[DFT (LDA)] Co2Ag2Cu3 in R3m: magnetic moment per atom = 0.44 μB/atom
[DFT-HSE06] Mn6CN2 in P-31m: magnetic moment per atom = 2.89 μB/atom
[DFT-PBEsol] Rh4Ni3 in Cm, at 2.5 GPa: magnetic moment per atom = 0.30 μB/atom
[DFT-r2SCAN] Gd3TiO in P-4m2: magnetic moment per atom = 0.32 μB/atom
[rev-vdW-DF2] VSnPtS6 in P3m1: magnetic moment per atom = 0.12 μB/atom
[MS-B86bl] BaVCoP2 in I-4m2, on the lattice of SrVCoP2: magnetic moment per atom = 0.35 μB/atom
[DFT-PBEsol] Ru6Co6CuNi3 in Fmm2: magnetic moment per atom = 0.61 μB/atom
[DFT-PBEsol] Mn5RuFe4 in P4/mmm: magnetic moment per atom = 1.49 μB/atom
[HSE12] PuGe in Pnma, +1% biaxial strain in the (100) plane: magnetic moment per atom = 2.91 μB/atom
[DFT-HSE06] CeNiSi in P63/mmc, on the lattice of CeNiGe: magnetic moment per atom = 0.00 μB/atom
[DFT-HSE06] Cr2Br7Cl in Cm: magnetic moment per atom = 0.40 μB/atom
[BEEF-vdW] Cu2GaFeO4 in P-6m2, +2.25% shear strain between [1-100] and [0001]: magnetic moment per atom = 0.59 μB/atom